Within ωB97M-V//ωB97X-D3(BJ), the gas-phase dissociative electron attachment e⁻ + SiF2ClBr → SiFClBr + F⁻ (remark: not checked against measurements) is found to have a thermochemical onset at 0 K of 3.37 eV.